RPBE gives vacancy-ordered double perovskite Rb2SnBr6 (Fm-3m) a cell volume per atom of 42.5 Å³/atom.

r2SCAN gives 1T-PtS2 (P-3m1) a ΔH_f of -0.45 eV atom⁻¹. In the lab, it shows a formation enthalpy of -26 kcal/mol (298 K).

PBE+D3 gives Be (P63/mmc) a K_0 of 134 GPa. As measured, Be (P63/mmc) has a bulk modulus of 120.4 GPa (300 K).

PBE0 predicts that Bi4GeTe7 (P-3m1) has a ΔH_f of -0.22 eV atom⁻¹. As measured, it has a formation enthalpy of -231.7 kJ/mol (298 K, EMF).